r2SCAN meta-GGA run on CaTlGa (space group P-6m2) finished: density ρ = 7.07 g/cm^3, cohesive energy per atom = 2.80 eV per atom, electronic density of states at the Fermi level N(EF) = 0.125 per eV per atom
DFT (PBEsol) run on lithium tungstate (space group P-1) finished: density ρ = 5.84 g/cm^3
DFT (PBEsol) run on MgPtIn (space group F-43m) finished: density ρ = 8.89 g/cm^3, electronic density of states at the Fermi level N(EF) = 0.45 per eV per atom
r2SCAN meta-GGA run on Zr2AlC MAX phase finished: density ρ = 5.29 g/cm^3, signed distance to the hull of all other phases (positive above) = 47 meV per atom, cohesive energy per atom = 6.39 eV per atom, electronic density of states at the Fermi level N(EF) = 0.29 per eV per atom; vs expt.: density = 5.3 g/cm³ (theoretical density from lattice parameters)